Computed values

We ran PW91 on Sc4AlCu3 (Im-3m) (remark: doubtful: it includes the strain energy of another functional's geometry) and found that its energy of mixing ΔE_mix (reference states: ScCu and ScAl, both in space group Pm-3m) is 17.79 meV per atom.
We ran MACE-MPA-0 (machine-learned potential) on Sc2AlCu (P4/mmm) and found that its energy of mixing ΔE_mix (reference states: ScCu and ScAl, both in space group Pm-3m) is 12.62 meV per atom.
When Sc4Al3Cu (Im-3m) is calculated with DFT-PBE (remark: doubtful: the cell and its end members may not have kept one structure), the energy of mixing ΔE_mix (reference states: ScCu and ScAl, both in space group Pm-3m) is 13.05 meV per atom.